Computed values

According to r2SCAN+rVV10, the CuMnAs(100)/Sb<sub>2</sub>Te<sub>3</sub>(0001) interface has a minimum interfacial distance of 2.54 Å and an interface dipole Δ of -0.723 eV.
At the r2SCAN+rVV10 level, P42/mnm RuO2(100) on I41/amd Mg2NF(001) shows a minimum interfacial distance of 2.00 Å and an interface dipole Δ of 1.65 eV.